{"formula": "AlN", "case": "yttrium-germanium pair (Y_{Al}–Ge_{Al}), charge 0, spin 1/2, about C1 symmetry, nucleus: Ge with 4 N at 1.91 to 1.96 Å, part of the defect and with the most spin", "xc": "HSE", "remark": "this charge is never the stable one; the sign means little, as η is near 1", "⁷³Ge quadrupolar coupling constant [MHz]": 23.4, "asymmetry parameter η": 0.95}
{"formula": "gaseous PHF", "case": "name: fluorohydridophosphorus", "xc": "binary-encounter-Bethe (BEB) theory on G0W0 levels//ωB97X-D3(BJ)", "remark": "not checked against measurements", "total electron-impact ionization cross section at 70 eV [Å²]": 4.82, "total electron-impact ionization cross section at 100 eV [Å²]": 4.77, "total electron-impact ionization cross section at 200 eV [Å²]": 3.89, "total electron-impact ionization cross section at 500 eV [Å²]": 2.35, "total electron-impact ionization cross section at 1000 eV [Å²]": 1.44}
{"formula": "monoclinic ZrO2", "sg": "P21/c", "case": "scandium-aluminum pair (Sc_{Zr}–Al_{Zr}), charge -1, spin 1/2, about C1 symmetry, nucleus: Sc with 7 O at 2.06 to 2.37 Å, part of the defect, 2.37 Å from the atom with the most spin", "xc": "HSE", "remark": "not checked against measurements; this charge is never the stable one", "e²qQ/h of ⁴⁵Sc [MHz]": -18.1, "asymmetry parameter η": 0.82}
{"formula": "adsorbate-free Rh(111) surface", "case": "ordered monolayer of the sulfonic acid C4H10O3S (R-SO3H → RSO3* + ½ H2, R = butyl), molecules packed at 4.02 per nm², 1 to a cell", "xc": "optB88-vdW on rev-vdW-DF2 geometries", "remark": "not checked against measurements", "ΔE_rxn per molecule (vs uncoated surface + gas, negative if favourable) [eV]": -1.60}
{"formula": "ordered Mg0.5Zn0.5O", "sg": "Pmc21", "case": "silver at the magnesium position, ordered alloy, chemical potentials referenced to the elemental phases", "xc": "HSE", "remark": "not checked against measurements", "E_form (EF at midgap) [eV]": 6.76, "thermodynamically stable charge state at EF = E_VBM + Eg/2 [e]": -1, "formation energy (charge +1, Fermi level at VBM) [eV]": 6.18, "formation energy (charge 0, Fermi level at VBM) [eV]": 6.96, "formation energy (charge -1, Fermi level at VBM) [eV]": 8.69}
{"formula": "GaN", "case": "magnesium-aluminum pair (Mg_{Ga}–Al_{Ga}), charge 0, spin 1/2, about C1 symmetry, nucleus: N with 3 Ga at 1.90 to 1.91 Å and 1 Mg at 2.05 Å, with the most spin", "xc": "HSE", "remark": "may not be the lowest state of this charge; not fully relaxed; the cell is far too small for this state", "¹⁴N principal hyperfine coupling constant (smallest in magnitude) [MHz]": -1.22, "¹⁴N principal hyperfine coupling constant (middle by magnitude) [MHz]": -1.22, "principal ¹⁴N hyperfine coupling constant of largest magnitude [MHz]": 7.95, "core contribution to A_iso(¹⁴N) [MHz]": -3.12}
{"formula": "bond-switching model of amorphous SiO2 at normal density", "case": "reaction Si-O + H2 → Si-H + H-O of one molecule with one Si-O bond, for one 1.62 Å Si–O bond chosen for its low-energy transition state, attacked Si coordinated by 4 O, leaving O by 2 Si, Si–O–Si angle 122°", "xc": "PBE0-D3(BJ) on r²SCAN+rVV10 geometries", "remark": "the same calculation in r2SCAN+rVV10 missed its lab check on reaction energies; the glass is a bond-switching model; the attacked bond doesn't fully break", "energy change on reaction, starting from the free gas and the gas-free glass (negative when favoured) [eV]": 0.93}
{"formula": "the reaction Ru(dmpd)2* + O* → Ru(dmpd)* + CH3C(CH2)CHC(CH2)(CH3)O* on Ru(10-15) precovered with 5.9 O per nm²", "case": "1.69 nm² cell, dmpd: 2,4-dimethylpentadienyl", "xc": "RPBE//rev-vdW-DF2", "remark": "the layer rearranges into a higher form than its reference, and a lower one may exist; the search may have missed a lower arrangement of the layer; DFT didn't follow the whole path; it binds differently on the clean surface; the clean surface's cell may differ in width; the clean surface's value is doubtful", "difference in gas-referenced transition-state energy between the covered and clean surfaces (covered − clean) [eV]": 1.99}
{"formula": "wurtzite ZnO:In with 8.33% cation-site substitution and 4.17% of cation sites vacant for charge compensation", "case": "cell and ions relaxed to zero stress, single Zn42In4O48 SQS cell", "xc": "HSE06 on r²SCAN+rVV10 geometries", "remark": "this method missed its lab check", "calculated bandgap (counting any defect levels) [eV]": 2.34}
{"formula": "the reaction MoO2* → MoO* + O* on Si-terminated Mo3Si(110) precovered with 11.8 O per nm²", "case": "1.35 nm² cell", "xc": "r²SCAN+rVV10//rev-vdW-DF2", "remark": "the same calculation in rev-vdW-DF2 missed its lab check on clean surfaces' barriers; the layer has a lower arrangement that the search missed; the surface itself rearranges; the layer rearranges into a higher form than its reference, and a lower one may exist", "difference in gas-referenced transition-state energy between the covered and clean surfaces (covered − clean) [eV]": 0.27}
{"formula": "reaction CH2C* → CH2* + C* on Al-terminated D023-ZrAl3(110)", "xc": "harmonic transition-state theory on RPBE//rev-vdW-DF2", "200 °C forward rate constant, log10(k/s⁻¹)": -3.7, "300 °C forward rate constant, log10(k/s⁻¹)": -0.7, "400 °C forward rate constant, log10(k/s⁻¹)": 1.3, "300 °C reverse rate constant per site at unit coverages, log10(k/s⁻¹)": -0.2}
{"formula": "perovskite (CaTiO3)_8 cell with Bi occupying 1 and Na occupying 1 of the Ca positions", "case": "most stable configuration found, fully relaxed, Pm symmetry, pseudocubic a ≤ b ≤ c, clamped single-domain values at 0 K", "xc": "DFT-LDA", "remark": "the same calculation in r2SCAN+rVV10 missed its lab check; the perovskite cell's tilts and polarity may come from its cation order; the cell is polar, so this may be a frozen ferroelectric's response; r2SCAN+rVV10 overestimates undoped CaTiO3's permittivity", "large-signal permittivity along a over ±1 MV/cm": 142, "ΔPa at E = 1 MV/cm [μC cm⁻²]": 12.46, "energy storage density (ESD) for a field of 1 MV/cm parallel to a [J/cm³]": 5.71}
{"formula": "amorphous In-Zn oxide (In:Zn = 5:1)", "case": "In atom (bonded to 6 O; 2.78 Å from the defect) at interstitial H (charge -1; as a hydroxyl; nearest metals Zn at 2.5 Å, Zn at 2.7 Å, In at 2.8 Å, In at 2.8 Å and In at 2.9 Å)", "xc": "LAK on r²SCAN geometries", "remark": "such values missed their lab check, which had only other elements; a learned potential made the glass; it may ionize in a larger cell; metals trap two of the electrons, and in HSE06 such forms are almost never as stable as charge +1; the sign means little, as η is near 1", "QCC C_Q for In-115 [MHz]": -190}
{"formula": "ionization of the monoanion [TeO(C2H3O2)(OH)4]⁻ to the dianion [TeO2(C2H3O2)(OH)3]²⁻ and H⁺ in aqueous media", "case": "ligand, in any protonation state: acetate", "xc": "ωB97M-V/SMD//B3LYP-D4 with no outer waters and a literature proton hydration energy", "remark": "this method missed its lab check; the method's mean absolute error on like measurements is 4.1 log units", "pKa (25 °C)": 12.7, "standard reaction Gibbs energy at 25 °C [kJ/mol]": 72.6}
{"formula": "the gas-phase protolysis InHF2 + H2 → InH2F + HF", "xc": "ωB97M-V//ωB97X-D3(BJ)", "enthalpy of reaction at 298 K [kJ/mol]": 42.4, "reaction Gibbs energy ΔrG at 100 °C and 1 bar [kJ/mol]": 36.2, "reaction Gibbs energy ΔrG at 200 °C and 1 bar [kJ/mol]": 34.7, "reaction Gibbs energy ΔrG at 300 °C and 1 bar [kJ/mol]": 33.4, "reaction Gibbs energy ΔrG at 400 °C and 1 bar [kJ/mol]": 32.2}
{"formula": "ordered Hf0.5Zr0.5O2", "sg": "Pc", "case": "lanthanum-fluorine pair (La_{Hf}–F_{O}), polar orthorhombic phase, Hf and Zr in alternate (001) planes, charge -1, spin 1/2, on the O site with 1 Hf and 2 Zr at a mean 2.11 Å, about C1 symmetry, nucleus: La with 7 O at 2.21 to 2.82 Å and 1 F at 2.44 Å, part of the defect, 3.83 Å from the atom with the most spin", "xc": "r²SCAN on HSE06 geometries", "N↑ − N↓ in the atom's Voronoi cell [electrons]": 0.004}
{"formula": "Ti60Al15C25 in amorphous form", "case": "from a melt-quench simulation", "xc": "GGA-PBEsol", "remark": "some light atoms bonded to each other; a learned potential made the glass", "typical nearest-neighbour Al–Al separation [Å]": 2.72, "typical distance from Al to its nearest C neighbor [Å]": 2.73, "typical distance from Al to its nearest Ti neighbor [Å]": 2.66, "typical nearest-neighbour C–C separation [Å]": 2.96, "typical distance from C to its nearest Ti neighbor [Å]": 2.06, "typical nearest-neighbour Ti–Ti separation [Å]": 2.72}
{"formula": "vitreous Y2O3", "case": "one H2 molecule, energetically preferred site in one glass model, centered 1.55 Å from the nearest atom of the unperturbed network, closest approach H–O at 2.40 Å", "xc": "rev-vdW-DF2 on r²SCAN+rVV10 geometries", "remark": "not checked against measurements; a learned potential made the glass; bonds of the glass change; for the intact gas, which may also react with the glass", "incorporation energy E_inc (free-gas reference, negative means bound) [eV]": 0.29}
{"formula": "diamond (C)", "case": "silver substitutional, charge +2, spin 1/2, about C3v symmetry, nucleus: C with 4 C at 1.49 to 1.56 Å and 1 Ag at 2.53 Å, 1.49 Å from the atom with the most spin, mean of 3 alike", "xc": "DD-PBE0 on HSE06 geometries", "isotropic HFCC for ¹³C [MHz]": -18.8, "anisotropic ¹³C HFC A_aniso (A∥ = A_iso + 2A_aniso) [MHz]": 1.72, "N↑ − N↓ in the atom's Voronoi cell [electrons]": 0.005}
{"formula": "amorphous Ga-Zn mixed oxide with a molar Ga-to-Zn ratio of 5:1", "case": "Ga atom (bonded to 4 O at 1.83 to 1.87 Å) (the 3rd highest in coupling of 3 such), melt-quench model no. 7, without defects", "xc": "LAK on r²SCAN geometries", "remark": "such values missed their lab check; a learned potential made the glass", "NQCC C_Q for Ga-71 [MHz]": -11.1}
{"formula": "elementary step MoOCl3* → MoOCl2* + Cl* on O-covered Mo(110) with 10.7 preadsorbed O atoms per nm²", "case": "periodic surface cell of 1.12 square nanometres", "xc": "rev-vdW-DF2", "remark": "the layer has a lower arrangement that the search missed; the layer rearranges into a higher form than its reference, and a lower one may exist", "length of the breaking Mo-Cl bond in the transition state [Å]": 3.62, "magnitude of the imaginary frequency at the transition state in the rigid-slab approximation [1/cm]": 50, "total net Bader charge of the adsorbed species in the TS geometry [e]": -1.02, "ZPVE correction to the forward barrier height [eV]": -0.01}
{"formula": "gaseous HfCl2(NMe2)", "case": "name: dichloro(dimethylamido)hafnium", "xc": "binary-encounter-Bethe (BEB) theory on G0W0 levels//ωB97X-D3(BJ)", "remark": "not checked against measurements", "total electron-impact ionization cross section at 50 eV [Å²]": 19.3, "total electron-impact ionization cross section at 70 eV [Å²]": 20.0, "total electron-impact ionization cross section at 100 eV [Å²]": 19.2, "total electron-impact ionization cross section at 200 eV [Å²]": 15.0, "total electron-impact ionization cross section at 500 eV [Å²]": 8.64, "total electron-impact ionization cross section at 1000 eV [Å²]": 5.20}
{"formula": "bare Cu(111) slab", "case": "Ga atom (bonded to 3 F, and to Cu of the surface) of intact adsorbed GaF3, coverage 1.14 × 10¹⁴ cm⁻²", "xc": "PBEsol ΔSCF on r²SCAN+rVV10 geometries", "remark": "its lab check passed, but had no case like this; its calibration, in a metal, may not carry over", "Ga 2p3/2 core-level binding energy relative to EF (calibrated against one experimental peak) [eV]": 1116.16}
{"formula": "Hf0.5Zr0.5O2 with the monoclinic P21/c structure and dual cation substitution by Y (3.12%) and P (3.12%)", "case": "cell and ions relaxed to zero stress, single Hf15Zr15YPO64 SQS cell", "xc": "HSE06 on r²SCAN+rVV10 geometries", "remark": "not checked against measurements", "energy relative to the polar orthorhombic Pca2_1 phase [meV per formula unit]": -52.4}